[DD-RSH-CAM] Al8SbAs7 in F-43m, F on As's site, an ordered alloy, on the 24g site with 4 Al neighbours at a mean 2.47 Å: distance from the F atom to its nearest neighbour, Al (charge +2) = 1.86 Å, displacement of the F atom from the lattice site (charge +2) = 1.07 Å, distance from the F atom to its nearest neighbour, Al (charge 0) = 1.89 Å, displacement of the F atom from the lattice site (charge 0) = 1.30 Å